Simulation summary

r2SCAN+rVV10 gives a Sn atom (in I3Sn; bonded to 3 I, and to 2 O of the surface) of the adsorbed product of the step O-H* + SnI4 → O-SnI3* + HI on hydroxylated wz-ZnO(0001) (5.6 μ-OH nm⁻²) (adsorbate coverage of 0.92 per nm²) (remark: the slab has an unscreened polarization field; the product may have lower forms) a d_min(Sn–I) of 2.69 Å, a maximum Sn–I bond length of 3.05 Å, a shortest adsorbate–surface Sn–O distance of 1.90 Å, a maximum Sn–O bond distance to the substrate of 2.06 Å and a height z (z = 0 at the top heavy atom of the adsorbate-free surface) of 1.6 Å.